DFT results

monoclinic CoCu₃Ni (Cm) by AM05 => D(E) averaged from about 0.4 eV below to about 0.4 eV above EF 0.885 states/eV per atom, spin polarisation near the Fermi level -38.39 %, max. atomic spin moment ms 1.544 μB
monoclinic Ba₆In₂O (P2₁/c), neutral nitrogen at an interstitial site (Nᵢ), supercell of 36 atoms by vdW-DF3-opt2 => D(E) averaged from about 0.4 eV below to about 0.4 eV above EF 0.941 states/eV per atom
monoclinic Pb₇S₅SeTe (Cm), neutral vacancy on the lead sublattice (V_Pb) (site 4 of 7), supercell of 42 atoms by HSE06 => calculated maximum gap around the Fermi energy 0.922 eV, calculated ε(lowest unoccupied) − ε(highest occupied) 0.000 eV
monoclinic As₃Se₂ (C2/m) by HSE06+D3(BJ) => calculated band-gap energy 0.0 eV; vs lab value: As3Se2 (amorphous): optical gap 1.85 eV (film, unimplanted, optical absorption)
Co2Pt2Cu3 (C2/m) by PET-OMat-S (machine-learned potential) => B0 173 GPa
CCo₄Ga₂Mn₂, (101)-oriented slab, ~8 Å thick, indexed on the ordered crystal's axes by PBEsol => magnetization M 0.9 μB/atom
monoclinic ordered GaAs₀.₂₅Sb₀.₇₅ (Cm), neutral vacancy on the arsenic sublattice (V_As) (site 1 of 2), pure-element reservoirs, 32-atom supercell by PBEsol => ΔEf 2.7 eV
Ag2GeSSe2 (Cmc21), Sb substituting for Ge, 1 in 6 by HSE06 => calculated maximum gap around the Fermi energy 1.257 eV, calculated ε(lowest unoccupied) − ε(highest occupied) 0.000 eV
monoclinic Ag₆Pt₅ (001) surface (C2/m), 13.3 Å thick film by HSE12 (remark: doubtful: it includes the strain energy of another functional's geometry) => surface energy γ 1.2 J/m2
monoclinic Ge₂MoSi₄Ta₂ (001) surface (C2), 6.6 Å thick film by HSE06 => calculated band-gap energy 0.0 eV
monoclinic Co₂Hf₃Ni₄Si₆ (C2/m) by r²SCAN+rVV10 => D(E) averaged from about 0.4 eV below to about 0.4 eV above EF 0.395 states/eV per atom, spin polarisation near the Fermi level -6.79 %, max. atomic spin moment ms 1.015 μB
stannite copper cadmium germanium selenide (I4̄2m), substitutional molybdenum impurity at the germanium site (Mo_Ge), sublattice concentration 1/5 by PBEsol+DMFT => largest screened d-shell local moment in the paramagnetic phase 1.818 μB, largest instantaneous d-shell magnetic moment 2.341 μB
CaYZn4 (Immm), neutral Ca vacancy, 24-atom cell by vdW-DF-cx => D(E) averaged from about 0.4 eV below to about 0.4 eV above EF 0.650 states/eV per atom
K2W2O7 (P21/c), (010) surface, 13.7 Å film by HSE06 => ionisation energy 6.4 eV
tetragonal CoCuNi₄ (101) surface (P4/mmm), 7.2 Å thick film by r²SCAN => D(E) averaged from about 0.2 eV below to about 0.2 eV above EF 0.970 states/eV per atom, spin polarisation near the Fermi level -68.92 %, max. atomic spin moment ms 2.072 μB
Fe4Ge, (110) film, about 9 Å thick by HSEsol => D(E) averaged from about 0.2 eV below to about 0.2 eV above EF 0.385 states/eV per atom, spin polarisation near the Fermi level -23.00 %, max. atomic spin moment ms 3.143 μB